Computed values

formula  space group  case  theory  remark  result
baddeleyite (zirconia)  -  complex of a substitutional Nb impurity at the Zr site and a substitutional Sr impurity at the Zr site, charge -2, spin 1/2, about C1 symmetry, nucleus: O with 1 Nb at 1.94 Å, 1 Zr at 1.99 Å and 1 Sr at 2.29 Å, 1.94 Å from the atom with the most spin  r²SCAN on HSE06 geometries  -  ¹⁷O quadrupole coupling constant 2.45 MHz; net spin within the atom's Voronoi cell 0.005 electrons
monoclinic hafnium oxide  P21/c, no. 14  complex of a substitutional Ca impurity at the Hf site and the O vacancy, charge -1, spin 1/2, on the O site with 3 Hf at a mean 2.08 Å, about C1 symmetry, nucleus: O with 3 Hf at 2.06 to 2.11 Å, 2.11 Å from the atom with the most spin  DD-PBE0 on HSE06 geometries  the sign means little, as η is near 1  ¹⁷O quadrupole coupling constant -1.24 MHz